Simulation summary

(10$\bar{1}$0) Al$_3$NiNb$_2$ surface (P6$_3$/mmc, #194), film thickness 8.9 Å
functional: GGA-PBEsol
D(E) averaged from about 0.2 eV below to about 0.2 eV above E$_F$: 0.657 states/eV per atom

Pd5S2 (P-1), neutral S vacancy, 28-atom cell
functional: GGA-PBEsol
D(E) averaged from about 0.4 eV below to about 0.4 eV above E$_F$: 0.634 states/eV per atom